[GGA-PBE] V2CO in R-3m, No. 166: density of states at the Fermi level = 0.512 states/eV per atom, mean Fermi velocity = 4.223 10⁵ m/s
[DFT-LDA] NbCo2 in Fd-3m, No. 227: density of states at the Fermi level = 1.484 states/eV per atom
[GGA-PBEsol] NbMoSe3S in P3m1, No. 156: density of states at the Fermi level = 0.481 states/eV per atom
[DFT-LDA] TiTa in Cmmm, -0.5% biaxial strain in the (010) plane: density of states at the Fermi level = 1.865 states/eV per atom, mean Fermi velocity = 3.440 10⁵ m/s
[r2SCAN+rVV10] CdAuSb in P4/nmm, No. 129: density of states at the Fermi level = 0.313 states/eV per atom
[GGA-PBE] Ni2Ag3Cu2Ga in Pmmm, -2% biaxial strain in the (001) plane: density of states at the Fermi level = 0.302 states/eV per atom, energy relative to the unstrained cell = 3.851 meV/atom
[GGA-PBEsol] Ga2TeS in R-3m, No. 166: density of states at the Fermi level = 0.418 states/eV per atom, mean Fermi velocity = 9.729 10⁵ m/s
[PBE+D3(BJ)] Tl2SbBi in P4/mmm, at 6 GPa (remark: doubtful): density of states at the Fermi level = 0.445 states/eV per atom, mean Fermi velocity = 7.182 10⁵ m/s
[vdW-DF-cx] Zr3Sc in Pm-3m, No. 221: density of states at the Fermi level = 1.628 states/eV per atom
[r²SCAN] Sn in Pm-3m, No. 221, at 0.5 gigapascals: density of states at the Fermi level = 0.540 states/eV per atom, shear modulus (Hill average) = 17.24 GPa, Young's modulus (Hill average) = 46.93 GPa, elastic constant C11 = 129.4 GPa, elastic constant C12 = 20.03 GPa, elastic constant C44 = 5.85 GPa [experimental value: Sn (tetragonal (white tin), I41/amd) at ambient pressure: Young's modulus = 53 GPa; Sn (tetragonal, I41/amd) at ambient pressure: shear modulus = 18.4 GPa]
[GGA-PBEsol] NiCuAl in P3m1, No. 156, (10-10) biaxial strain, ε_∥ = +3.6%, ε_⊥ = 0: density of states at the Fermi level = 0.525 states/eV per atom, mean Fermi velocity = 5.057 10⁵ m/s, energy relative to the unstrained cell = 31.09 meV/atom, mean in-plane stress, positive in tension = 10.55 GPa
[GGA-PBE] WMo in Cmmm, No. 65: density of states at the Fermi level = 0.520 states/eV per atom, mean Fermi velocity = 7.918 10⁵ m/s
[r2SCAN+D3(BJ)] InSe in P6_3/mmc, No. 194: density of states at the Fermi level = 0.290 states/eV per atom, mean Fermi velocity = 8.317 10⁵ m/s
[r²SCAN] PbRuO3 in Pm-3m, No. 221, in the BaRuO3 lattice: density of states at the Fermi level = 0.261 states/eV per atom, spin polarisation near the Fermi level = -59.74 %, largest spin moment on one atom = 1.311 μB
[GGA-PBE] Bi2TaS3 in P-3m1, No. 164, at 1 gigapascals (remark: doubtful): density of states at the Fermi level = 0.627 states/eV per atom
[r²SCAN] CaGa2 in R-3m, No. 166: density of states at the Fermi level = 0.540 states/eV per atom